Simulation summary

| Crystal | Space group | Case | Method | Remark | Result | measured |
|---|---|---|---|---|---|---|
| SnO | Pnma | - | rev-vdW-DF2 | - | density 5.829 g/cm³; mean distance to the nearest neighbour 2.146 Å; lattice constant a 11.86 Å; lattice constant b 3.380 Å; lattice constant c 3.829 Å; mean distance from the O site to its 3 nearest neighbours 2.167 Å | SnO (tetragonal, P4/nmm): density 6.446 g/cm³ |
| Cd7Sn | P4/mmm | +3% shear strain between [001] and [100] | MACE-MPA-0 (machine-learned potential) | - | energy relative to the unstrained cell -0.166 meV/atom; shear stress -0.073 GPa | - |
| SrCaTi2O6 | I-42m | +1.6% biaxial strain in the (001) plane | PBE0 | - | calculated smallest direct gap 4.311 eV | - |
| Pt5TlAs | P4/mmm | - | PBE | - | density 17.34 g/cm³; mean distance to the nearest neighbour 2.638 Å; lattice constant a 4.072 Å; lattice constant c 7.247 Å; mean distance from the Tl site to its 12 nearest neighbours 2.912 Å | - |
| LiNbO3-type lithium tantalate | - | - | r2SCAN | - | calculated band gap 4.23 eV | band gap 4.7 eV |
| alpha-titanium | - | - | r2SCAN | - | density of states within about 0.2 eV of the Fermi level 0.903 states/eV per atom; mean Fermi velocity 3.157 10⁵ m/s | - |
| CrGeTe2 | Pnnm | biaxially strained by +1.6% in the (001) plane | BLYP | - | density of states within about 0.2 eV of the Fermi level 0.243 states/eV per atom; spin polarisation near the Fermi level 98.89 %; largest spin moment on one atom 3.825 μB | - |
| Pd2PtCo3O6 | C2/m | biaxially strained by +0.75% in the (010) plane | PET-OMAD-S (machine-learned potential) | - | energy relative to the unstrained cell 1.773 meV/atom; mean in-plane stress, positive in tension 3.690 GPa | - |
| TaW3Mo2 | Cm | -3% [010] uniaxial strain | WC | - | density of states within about 0.2 eV of the Fermi level 0.419 states/eV per atom | - |
| HgBe3S2Se2 | Pmm2 | - | r2SCAN | doubtful | hole mass (harmonic mean over directions) 0.681 m_e | - |
| NiAl2 | Immm | - | PBEsol | - | lowest optical phonon at the zone centre (negative if imaginary) 215.0 cm⁻¹ | - |
| SrZrTe6 | - | sheet, strained +0.75% along both in-plane axes | AM05 | doubtful | work function 4.50 eV | - |